DFT results

[r2SCAN+rVV10] MgAl2Si2 in P-3m1, #164: bulk modulus = 71 GPa
[r²SCAN] SrAl2GeO6 in R-3, #148: total magnetic moment per atom = 0.00 μ_B/atom
[HSE06] SrTb2S4 in Pnma, #62 (remark: 4f levels left out): calculated energy band gap = 2.61 eV [observed: band gap = 2.88 eV (orthorhombic)]
[Boltzmann equation in PET-MAD, on a structure that the potential relaxed and DFT didn't] CaNb2O4 in Pbcm, temperature: 300: average lattice thermal conductivity at 300 K from the Boltzmann transport equation with a machine-learned potential = 15.44 W/m·K, lattice thermal conductivity along the most conductive direction at 300 K from the Boltzmann transport equation with a machine-learned potential = 21.98 W/m·K, κ_L along the lowest-κ direction at 300 K (MLIP, BTE) = 6.58 W/m·K, lattice thermal conductivity anisotropy ratio κ_max/κ_min at 300 K (BTE, machine-learned potential) = 3.34, direction-averaged LTC in the isotopically pure limit at 300 K (MLP-based phonon BTE) = 15.59 W/m·K, average phonon broadening relative to mode frequency at 300 K from the BTE with a machine-learning force field = 0.66 %
[r2SCAN+rVV10] Rb5PdO2Te(1 0 0) slab in P4/mmm, #123: specific surface energy = 0.32 J m-2
[r²SCAN] Y3C12P2 in R-3m, #166, spin-orbit: if heavy: line resistivity at 8 nm linewidth and 300 K (square cross-section, r2SCAN with any spin-orbit coupling correction) = 28.9 μΩ cm
[r2SCAN+rVV10] Ca3PbTe4 in Pmmm, #47: E_f = -1.55 eV atom⁻¹
[r²SCAN] Mn4GeSi3(10-11) slab in R3, #146: specific surface energy = 1.58 J m-2